First-principles data

We ran DFT-r2SCAN on MgHf₄N₅ (magnesium hafnium nitride) (I4/m) (remark: metallic, and in good metals electrons carry most of the heat) and found that its κel at 300 K from the Wiedemann–Franz relation is 42 W/m·K, its Pugh ratio (K/G) is 1.42, its longitudinal wave velocity is 6.51 km s⁻¹, its transverse elastic wave velocity vt is 3.92 km s⁻¹, its Debye sound velocity vD is 4.34 km s⁻¹, its θD is 575 K and its lower limit of lattice thermal conductivity is 1.6 W/m·K.

We ran DFT-r2SCAN on SrRh₂Zn intermetallic (R-3m) (remark: metallic, and in good metals electrons carry most of the heat) and found that its κel at 300 K from the Wiedemann–Franz relation is 18 W/m·K, its Pugh ratio (K/G) is 2.58, its longitudinal wave velocity is 4.27 km s⁻¹, its transverse elastic wave velocity vt is 2.16 km s⁻¹, its Debye sound velocity vD is 2.42 km s⁻¹, its θD is 256 K and its lower limit of lattice thermal conductivity is 0.60 W/m·K.

When Heusler YPd₂In is calculated with DFT-r2SCAN (remark: metallic, and in good metals electrons carry most of the heat), the κel at 300 K from the Wiedemann–Franz relation is 33 W/m·K, the Pugh ratio (K/G) is 3.33, the longitudinal wave velocity is 4.20 km s⁻¹, the transverse elastic wave velocity vt is 1.95 km s⁻¹, the Debye sound velocity vD is 2.19 km s⁻¹, the θD is 244 K and the lower limit of lattice thermal conductivity is 0.63 W/m·K.

We ran DFT-r2SCAN on VW4Si10 (I4/mmm) (remark: metallic, and in good metals electrons carry most of the heat) and found that its κel at 300 K from the Wiedemann–Franz relation is 34 W/m·K, its Pugh ratio (K/G) is 1.15, its longitudinal wave velocity is 7.37 km s⁻¹, its transverse elastic wave velocity vt is 4.67 km s⁻¹, its Debye sound velocity vD is 5.14 km s⁻¹, its θD is 647 K and its lower limit of lattice thermal conductivity is 1.7 W/m·K.